Cr<sub>6</sub>SnP (Pm-3) was studied in SevenNet-l3i5 (machine-learned potential) (remark: without LO-TO splitting), where its ω<sub>max</sub>(Γ) equals 440 cm-1.